{"formula": "Si2GeSn", "sg": "R3m", "case": "-2.4% biaxial strain in the (0001) plane", "xc": "PBEsol", "strain normal to the (0001) plane [%]": 1.303}
{"formula": "rhombohedral gallium aluminum phosphide GaAl4P5", "sg": "R3m, #160", "case": "+3% (0001) biaxial strain", "xc": "PBEsol", "strain normal to the (0001) plane [%]": -1.541}
{"formula": "GaInAsSb", "sg": "P3m1", "case": "+0.75% biaxial strain in the (0001) plane", "xc": "PBE", "strain normal to the (0001) plane [%]": -0.368}
{"formula": "trigonal titanium tungsten nitride TiWN", "sg": "P31m, #157", "case": "+1.2% (0001) biaxial strain", "xc": "PBE", "strain normal to the (0001) plane [%]": -0.943}
{"formula": "shandite-type Pb2Rh3S2", "case": "-1% (0001) biaxial strain", "xc": "PBEsol", "strain normal to the (0001) plane [%]": 0.794}
{"formula": "hexagonal tantalum cobalt sulfide Ta9Co2S6", "sg": "P-62m, #189", "case": "+0.75% (0001) biaxial strain", "xc": "PBE", "strain normal to the (0001) plane [%]": -0.646}
{"formula": "hexagonal BN", "sg": "P-6m2, #187", "case": "-0.8% (0001) biaxial strain", "xc": "rev-vdW-DF2", "strain normal to the (0001) plane [%]": -0.047}
{"formula": "rhombohedral YTaAg2Cu8 intermetallic", "sg": "R3m, #160", "case": "+2% (0001) biaxial strain", "xc": "r²SCAN", "strain normal to the (0001) plane [%]": -1.551}